DFT results

m-HfO2, complex of substitutional C on the O site and substitutional Mg on the Hf site, charge +1, at a 3-fold site of O, C1 symmetry, atom: the defect's C, with 2 O, 1 Mg and 2 Hf as neighbours / r²SCAN / on-site force constant along the stiffest axis (all other atoms fixed): 32.0 eV/Å² / on-site force constant along the intermediate principal axis (all other atoms fixed): 16.8 eV/Å² / smallest eigenvalue of the on-site force-constant matrix with all other atoms held fixed: 14.2 eV/Å²
4H-CSi in P6_3mc, complex of C on the Si site and H at an interstitial site, 4H polytype, charge +1, Cs symmetry, atom: the defect's H, with 1 C as neighbours / r²SCAN / on-site force constant along the stiffest axis (all other atoms fixed): 31.4 eV/Å² / on-site force constant along the intermediate principal axis (all other atoms fixed): 2.15 eV/Å² / smallest eigenvalue of the on-site force-constant matrix with all other atoms held fixed: 2.10 eV/Å² / decrease in harmonic zero-point energy on replacing hydrogen with deuterium: 78 meV
alpha-quartz SiO2 in P3221, Hf on Si's site next to interstitial O, charge -2, C1 symmetry, atom: the defect's O, with 1 Si and 1 Hf as neighbours / r²SCAN / on-site force constant along the stiffest axis (all other atoms fixed): 36.6 eV/Å² / on-site force constant along the intermediate principal axis (all other atoms fixed): 12.3 eV/Å² / smallest eigenvalue of the on-site force-constant matrix with all other atoms held fixed: 4.34 eV/Å²
alpha-Al2O3 in R-3c, Cl on O's site next to interstitial H, charge +2, C1 symmetry, atom: the defect's H, with 1 O as neighbours / r²SCAN / on-site force constant along the stiffest axis (all other atoms fixed): 38.2 eV/Å² / on-site force constant along the intermediate principal axis (all other atoms fixed): 5.65 eV/Å² / smallest eigenvalue of the on-site force-constant matrix with all other atoms held fixed: 3.12 eV/Å² / decrease in harmonic zero-point energy on replacing hydrogen with deuterium: 95 meV